{"formula": "Ca3Ga5", "sg": "Cmcm", "case": "r2SCAN structure, axes a < b < c", "xc": "PBEsol + Boltzmann transport with a constant mean free path", "remark": "not checked against measurements", "transverse orbital magnetoresistance Δρ/ρ at Bλ = 100 T nm (averaged over three axes) [%]": 2.3, "transverse orbital magnetoresistance Δρ/ρ at Bλ = 1000 T nm (averaged over three axes) [%]": 60, "orbital Δρ/ρ (B ∥ I, three-axis average, Bℓ = 100 T nm) [%]": 0.74, "orbital Δρ/ρ (B ∥ I, three-axis average, Bℓ = 1000 T nm) [%]": 12}
{"formula": "Al_Hf in a stack of (001)-oriented m-HfO2 between (001)-oriented Ti3AlC electrodes", "case": "within the monoclinic HfO2 layer, d = 8.5 Å from the electrode's outermost plane, interface 2, 7 O neighbours, 7.5×10¹³ cm^-2", "xc": "HSE06 hybrid DFT", "remark": "one site in one model; run without spin; a hybrid's energy for a metal is a doubtful reference; not checked against measurements", "formation energy at the Fermi level of the electrode, with fcc Al and hcp Hf as reservoirs [eV]": 1.67}